Compound  Space group  Method  Reflectance at 450 nm [%]  Reflectance at 550 nm [%]  Reflectance at 633 nm [%]  Reflectance at 650 nm [%]
Sc2MgCrC  P4/mmm  r2SCAN  48  49  48  48
InAu2AgBa  I-4m2  r2SCAN  53  62  70  70
Pd2VMg  P4/mmm  r2SCAN  58  62  64  65
AlDy  Pbcm  r2SCAN  49  54  56  57
Ir7Sc  Fm-3m  r2SCAN  68  71  71  72
Al8Au4SrSi  I4/mmm  r2SCAN  43  35  37  41
AlAu5Mg2  Pbam  r2SCAN  73  78  80  80
Nb14WIn  P4/mmm  r2SCAN  54  60  67  68
Zn2RhLa5  Pbam  r2SCAN  54  59  60  61
TaV3Mn4  Pmmm  r2SCAN  50  48  49  49
InAu2Yb  Fm-3m  r2SCAN  74  84  84  84
Zr6C2N  P42/mnm  r2SCAN  38  40  42  42
ZnPt6La2P  Pmmn  r2SCAN  49  51  52  52
AlPtBa  P4/nmm  r2SCAN+rVV10  44  60  66  66
Sc3HfZr2  Pmmn  r2SCAN  47  53  58  59
La2Rh3AgSn4  P-4m2  r2SCAN  38  48  47  48
Ni4Sr3P4  Immm  r2SCAN  38  38  44  45
BaCaHgBi2  Cmc21  r2SCAN+rVV10  47  50  51  50
Cu4Y  I4/mmm  r2SCAN  43  53  68  71
Ir  R-3m  r2SCAN  75  73  74  74
ordered Hf0.25Zr0.75  Pmm2  r2SCAN  60  64  61  61
IrPtGa2  P4/mmm  r2SCAN  44  51  54  55
Pt6PdB3  P1  r2SCAN  52  54  56  57
La5Se5S2  C2/m  r2SCAN+rVV10  24  21  20  19